Simulation summary

Within MS-PBEl, orthorhombic Ga2Al2N3Sb (No. 35) is found to have an electronic density of states near the Fermi level (within about 0.2 eV) of 0.287 states/eV per atom.
Within PBEsol, tetragonal Nb2IrZn (No. 123) is found to have an electronic density of states near the Fermi level (within about 0.2 eV) of 0.775 states/eV per atom, a ⟨v_F⟩ of 4.474 10⁵ m/s, a polycrystalline shear modulus in the Voigt-Reuss-Hill approximation of 92.10 GPa, an E_Hill of 239.3 GPa, an elastic constant C11 of 346.7 GPa and an elastic constant C12 of 125.6 GPa.
Within LDA, hexagonal Hf4GaGeC2 (No. 187) is found to have an electronic density of states near the Fermi level (within about 0.2 eV) of 0.334 states/eV per atom.
orthorhombic HfTi2PtAu2Al3 (No. 38) was studied in WC, where its electronic density of states near the Fermi level (within about 0.2 eV) equals 0.458 states/eV per atom.
Within LDA, tetragonal WRuIr2 (No. 139) is found to have an electronic density of states near the Fermi level (within about 0.2 eV) of 0.673 states/eV per atom and a ⟨v_F⟩ of 4.813 10⁵ m/s.
Within PBEsol+SOC, tetragonal GdFe2Si2 (No. 139) (fixed LaFe2Si2 cell) is found to have an electronic density of states near the Fermi level (within about 0.2 eV) of 0.954 states/eV per atom, a highest spin moment of any atom of 6.771 μ_B and a magnitude of the largest atomic orbital magnetic moment of 0.028 μ_B.
Within AM05, tetragonal Sc5RuAl4 (No. 123) is found to have an electronic density of states near the Fermi level (within about 0.2 eV) of 0.398 states/eV per atom.
tetragonal CaAuCd3 (No. 107) was studied in r²SCAN+D3(BJ)-ATM, where its electronic density of states near the Fermi level (within about 0.2 eV) equals 0.474 states/eV per atom.
Within MS0, tetragonal BaPtZn2Ga (No. 107) is found to have an electronic density of states near the Fermi level (within about 0.2 eV) of 0.490 states/eV per atom.
cubic Nb3W5 (No. 229) was studied in r²SCAN, where its electronic density of states near the Fermi level (within about 0.2 eV) equals 0.442 states/eV per atom.
Within HISS, MgZn5 (P-62m) (remark: doubtful) is found to have an electronic density of states near the Fermi level (within about 0.2 eV) of 0.244 states/eV per atom.
Within LDA, monoclinic CaCu2Sn2 (No. 12) (uniaxial [001] strain of -1%) is found to have an electronic density of states near the Fermi level (within about 0.2 eV) of 0.370 states/eV per atom.